First-principles data

Calculations on a two-dimensional structure of germanium phosphide (GeP) (+1% equibiaxial in-plane strain) with r2SCAN yield an electron affinity of 4.0 eV. Calculations on ordered In0.5Ga0.5N (space group No. 115) with revPBE yield a volume of 14 Å³ per atom. Calculations on Zn2MgTe3 (space group No. 115) (+2.25% shear, axes [100] and [001]) with PBEsol yield a hole mass (harmonic mean over directions) of 0.285 m_e, an energy relative to the unstrained cell of 1.065 meV/atom and a shear stress of 0.505 GPa. Calculations on Ti2ScKO6 (space group No. 25) with LDA yield a volume of 12 Å³ per atom. Calculations on PdHfSe4 (space group No. 10) ((100) plane strained biaxially by +3%) with rev-vdW-DF2 (remark: doubtful) yield a density of states within about 0.2 eV of the Fermi level of 0.266 states/eV per atom. With PBEsol, we obtain for ordered ScTe0.5Se0.5 (space group No. 166) (remark: doubtful) a mean Fermi velocity of 3.472 10⁵ m/s. Calculations on Sn2TiS5Se (space group No. 156) (+1.5% strain applied along the [0001] axis) with rev-vdW-DF2 yield a volume of 22 Å³ per atom. With PBE, we obtain for AlIn3Sc2N6 (space group No. 8) ((001) plane strained biaxially by -1.2%) a mean electron effective mass of 0.17 electron masses. With PBEsol, we obtain for CaLaPd4Ge4 (space group C2/m) (+3% uniaxial strain along [010]) a volume of 19 Å³ per atom. With PBE, we obtain for a two-dimensional structure of VSeTe (remark: doubtful) a work function of 5.2 eV. Calculations on AlMoN2 (space group No. 123) with PET-OMAD-S (machine-learned potential) (remark: without LO-TO splitting) yield a highest zone-center phonon frequency of 567 cm⁻¹. Calculations on AgCo (space group P-6m2) with MACE-MPA-0 (machine-learned potential) yield a volume of 15 Å³ per atom.